Simulation summary

## K3AsO3Se (P21/m)
r2SCAN results
distance between the nearest arsenic and oxygen atoms: 1.69 Å
distance between the nearest arsenic and selenium atoms: 2.35 Å
distance between the nearest potassium and oxygen atoms: 2.62 Å

## Ca3GaAlSn2 (Imm2, orthorhombic)
r2SCAN results
Al quadrupolar coupling magnitude: 5.28 MHz
highest ν_NQR(Al): 1.54 MHz

## KInF4 (Pnma)
r2SCAN results
2p orbital population per F atom (occupied states): 5.7
mean energy of the filled fluorine 2p states measured from the valence band edge: -1.13 eV

## Sr2Rh3PdGe4 (P-4m2, tetragonal)
r2SCAN results
4p orbital population per Ge atom (occupied states): 2.9
DOS-weighted average of E − EF over occupied Ge 4p states: -3.32 eV

## LaIrSbO6 (P312, trigonal)
r2SCAN shifted to the HSE06 gap results
theoretical excess of the optical onset over the energy gap: 0.08 eV
E_onset (direct absorption, α = 10/μm): 1.81 eV
ideal solar conversion efficiency of a 0.5 micron thick PV cell without phonon-assisted absorption: 20.1 %

## C6H7NO5 (P-1, triclinic)
r2SCAN+rVV10 results
effective mass of electrons at an angle of 16° to the crystallographic a axis: 5.7 mₑ
effective mass mn* for electrons 15° away from [101]: 11 mₑ

## Ca2(SO3)(SO4) (P-1)
r2SCAN shifted to the HSE06 gap results
n∞: 1.68
optical dielectric constant: 2.82
real refractive index (589 nm): 1.69
birefringence in the long-wavelength limit: 0.077
589 nm birefringence: 0.081
Vd: 61

## Pb2GeBr6 (P-31m, trigonal)
r2SCAN+rVV10 results
E_form: -0.9 eV per atom